First-principles data

crystal  space group  functional  result
Ba3In4O9  R32  r2SCAN+rVV10  atomic volume 15 Å³/atom
Tl2SnTe3  #62  r²SCAN  atomic volume 35 Å³/atom
LuMoO4  #13  r²SCAN  frequency of the lowest Γ-point optical mode 109 cm⁻¹
Lu2ZnS4  Pnma  HSE06  magnetic moment 0.0 μ_B/atom
Rb2CoF4  I4/mmm  r²SCAN  magnetic moment 0.0 μ_B/atom
YAg4Al2  #139  a learned potential, quasi-harmonic to first order, on a structure that the potential relaxed and DFT didn't  thermal expansion coefficient along the c axis at room temperature from a machine-learned potential 14.7 10⁻⁶/K
ordered MgTe0.25Se0.5S0.25  #115  r²SCAN  κL along the highest-κ direction at room temperature (r2SCAN, BTE) 12.36 W/(m K)
Ca2HgZnS4  I-42m  r²SCAN  calculated bandgap energy 1.9 eV
MnAsO4  #14  r2SCAN+U  density ρ 4.46 g/cm³; formation energy ΔEcp relative to the most competing phases -3 meV atom⁻¹
FeCo3Al2  #164  revTPSS  magnetic moment 0.8 μ_B/atom
Heusler Fe2TiGa  -  r2SCAN, with independent particles  imaginary refractive index k of the film at 365 nm 2.95; film refractive index at 365 nm 2.66
SrMgCoN2  C2/m  r²SCAN  atomic volume 16 Å³/atom